DFT results

[DFT (r2SCAN)] Hf2C (Pnma): mean atomic volume = 16.4 Å³/atom